Computed values

compound & case & theory & remark & tensile (+) or compressive (−) surface stress along the cell's 2.98 Å axis [N/m] & surface stress τ transverse to the 2.98 Å unit-cell edge (τ > 0 tensile) [N/m] & magnitude of the surface stress fxy (x along the 2.98 Å cell edge) [N/m] \\
\hline
unsupported (110) nanosheet of 3 cation layers taken from cubic rock-salt GaN (Fm-3m) & zero adsorbate coverage & r2SCAN+rVV10 & not checked against measurements & -2.04 & 7.18 & 0.06 \\